{"compound": "two-step thermal ALD of CoAl by exposure of Al/Co-terminated CoAl(110) to the [Co(acac)3] precursor and then the Al(CH₃)₃ co-reactant", "system": "doses: 10 Pa for 2 s then 100 Pa for 10 s, with 5 s purges, acac: acetylacetonate", "method": "a mean-field microkinetic model on rev-vdW-DF2 (worse than guessing on published processes)", "remark": "this model missed its lab check; the model has no sink for the precursor's carbon, so any that stays limits growth; no growth of CoAl, with solid C favoured; that may be false, as this functional puts deposition too far uphill", "net growth per cycle (GPC) of Al at 100 °C [atoms/nm²]": 0.00, "net growth per cycle (GPC) of Co at 100 °C [atoms/nm²]": 0.00, "net growth per cycle (GPC) of Al at 200 °C [atoms/nm²]": 0.00, "net growth per cycle (GPC) of Co at 200 °C [atoms/nm²]": 0.00, "net growth per cycle (GPC) of Al at 300 °C [atoms/nm²]": 0.00, "net growth per cycle (GPC) of Co at 300 °C [atoms/nm²]": 0.00}